According to r2SCAN+rVV10, RbNa2AsS4 (I-42m) has a shear modulus of 9.8 GPa, a Young's modulus of 26.1 GPa, a Poisson ratio of 0.33, a density of 2.64 g/cm³, a hydrostatic bulk modulus of 24.1 GPa and a universal anisotropy index of 1.2. At the r2SCAN level, YPtZn (Cmcm) shows a shear modulus of 45.8 GPa, a Young's modulus of 121 GPa, a Poisson ratio of 0.32, a density of 9.98 g/cm³, a hydrostatic bulk modulus of 114 GPa and a universal anisotropy index of 0.16. According to r2SCAN, CaSc2Pd3 (P4/mmm) has a shear modulus of 32.2 GPa, a Young's modulus of 86.2 GPa, a Poisson ratio of 0.34, a density of 6.49 g/cm³, a hydrostatic bulk modulus of 87.9 GPa and a universal anisotropy index of 0.06. At the r2SCAN level, Nb2PtSn (P4/mmm) shows a shear modulus of 43.6 GPa, a Young's modulus of 121 GPa, a Poisson ratio of 0.39, a density of 11.7 g/cm³, a hydrostatic bulk modulus of 191 GPa and a universal anisotropy index of 12. At the r2SCAN+rVV10 level, C9H7Mo2N7O6 (P-1) shows a shear modulus of 9.9 GPa, a Young's modulus of 25.4 GPa, a Poisson ratio of 0.29, a density of 2.46 g/cm³, a hydrostatic bulk modulus of 12.3 GPa and a universal anisotropy index of 15. According to r2SCAN, RbNaNiAs2 (Cmcm) has a shear modulus of 18.3 GPa, a Young's modulus of 45.2 GPa, a Poisson ratio of 0.24, a density of 4.36 g/cm³, a hydrostatic bulk modulus of 28.5 GPa and a universal anisotropy index of 0.40. According to r2SCAN, Nb4Rh3Ir (Pmmm) has a shear modulus of 87.8 GPa, a Young's modulus of 235 GPa, a Poisson ratio of 0.34, a density of 11.5 g/cm³, a hydrostatic bulk modulus of 244 GPa and a universal anisotropy index of 1.5. According to r2SCAN+rVV10, Ba2LaAl2Sb4 (C2/m) has a shear modulus of 18.7 GPa, a Young's modulus of 48.3 GPa, a Poisson ratio of 0.29, a density of 5.34 g/cm³, a hydrostatic bulk modulus of 38.5 GPa and a universal anisotropy index of 0.27. At the r2SCAN+U level, CoCrF6 (P-1) shows a shear modulus of 43.9 GPa, a Young's modulus of 98.9 GPa, a Poisson ratio of 0.13, a density of 4.03 g/cm³, a hydrostatic bulk modulus of 38.7 GPa and a universal anisotropy index of 2.8. At the r2SCAN+rVV10 level, Sr2AgBi (Fm-3m) shows a shear modulus of 23.3 GPa, a Young's modulus of 57.4 GPa, a Poisson ratio of 0.23, a density of 6.44 g/cm³, a hydrostatic bulk modulus of 35.8 GPa and a universal anisotropy index of 0.13. According to r2SCAN+rVV10, Y4SiSbTe2 (P2/m) has a shear modulus of 42.0 GPa, a Young's modulus of 104 GPa, a Poisson ratio of 0.24, a density of 5.57 g/cm³, a hydrostatic bulk modulus of 66.2 GPa and a universal anisotropy index of 0.86. At the r2SCAN level, FeNi5Cu2 (I4/mmm) shows a shear modulus of 88.8 GPa, a Young's modulus of 232 GPa, a Poisson ratio of 0.31, a density of 9.08 g/cm³, a hydrostatic bulk modulus of 199 GPa and a universal anisotropy index of 1.2. According to r2SCAN, CaGe3 (I4/mmm) has a shear modulus of 33.4 GPa, a Young's modulus of 83.3 GPa, a Poisson ratio of 0.25, a density of 5.15 g/cm³, a hydrostatic bulk modulus of 54.8 GPa and a universal anisotropy index of 0.19. At the r2SCAN level, CaY3Se4 (I4/mmm) shows a shear modulus of 41.3 GPa, a Young's modulus of 105 GPa, a Poisson ratio of 0.27, a density of 5.34 g/cm³, a hydrostatic bulk modulus of 76.1 GPa and a universal anisotropy index of 1.9. At the r2SCAN level, CsCoC4O4 (I-4) shows a shear modulus of 4.5 GPa, a Young's modulus of 11.9 GPa, a Poisson ratio of 0.33, a density of 2.72 g/cm³, a hydrostatic bulk modulus of 11.4 GPa and a universal anisotropy index of 0.09. According to r2SCAN+U, manaksite (KNaMnSi4O10) has a shear modulus of 30.4 GPa, a Young's modulus of 76.0 GPa, a Poisson ratio of 0.25, a density of 2.73 g/cm³, a hydrostatic bulk modulus of 39.4 GPa and a universal anisotropy index of 2.4. Experiment gives it a density of 2.71 g/cm³ (manaksite, calculated from X-ray cell). According to r2SCAN, BaCoAuP (P4/nmm) has a shear modulus of 32.8 GPa, a Young's modulus of 85.9 GPa, a Poisson ratio of 0.31, a density of 8.22 g/cm³, a hydrostatic bulk modulus of 74.4 GPa and a universal anisotropy index of 1.2. According to r2SCAN, SrCo2Ge2 (I4/mmm) has a shear modulus of 52.6 GPa, a Young's modulus of 126 GPa, a Poisson ratio of 0.20, a density of 6.50 g/cm³, a hydrostatic bulk modulus of 69.4 GPa and a universal anisotropy index of 0.65. According to r2SCAN+rVV10, CaCuScTe3 (P21/m) has a shear modulus of 19.7 GPa, a Young's modulus of 51.5 GPa, a Poisson ratio of 0.31, a density of 5.47 g/cm³, a hydrostatic bulk modulus of 44.5 GPa and a universal anisotropy index of 3.0. According to r2SCAN, Ru2HfSi (Fm-3m) has a shear modulus of 122 GPa, a Young's modulus of 314 GPa, a Poisson ratio of 0.29, a density of 11.7 g/cm³, a hydrostatic bulk modulus of 247 GPa and a universal anisotropy index of 0.15. According to r2SCAN, Mn3Ir (Pmmn) has a shear modulus of 60.5 GPa, a Young's modulus of 158 GPa, a Poisson ratio of 0.30, a density of 10.5 g/cm³, a hydrostatic bulk modulus of 134 GPa and a universal anisotropy index of 0.50. Experiment gives Mn3Ir (L12 (AuCu3 type), Pm-3m) a density of 11070 kg/m³. According to r2SCAN, Pu3Co (Cmcm) has a shear modulus of 22.2 GPa, a Young's modulus of 57.4 GPa, a Poisson ratio of 0.29, a density of 14 g/cm³, a hydrostatic bulk modulus of 45.4 GPa and a universal anisotropy index of 0.24. Measurements on it find a density of 14.76 g/cm³ (orthorhombic, X-ray density). At the r2SCAN+rVV10 level, thallium bismuth telluride (R-3m) shows a shear modulus of 20.4 GPa, a Young's modulus of 51.3 GPa, a Poisson ratio of 0.26, a density of 8.00 g/cm³, a hydrostatic bulk modulus of 34.6 GPa and a universal anisotropy index of 2.9. In experiments on it, the density is 8.06 g/cm³ (rhombohedral, experimental density). At the r2SCAN level, Y4SiS3 (Pm-3m) shows a shear modulus of 59.2 GPa, a Young's modulus of 146 GPa, a Poisson ratio of 0.23, a density of 4.50 g/cm³, a hydrostatic bulk modulus of 89.4 GPa and a universal anisotropy index of 0.77.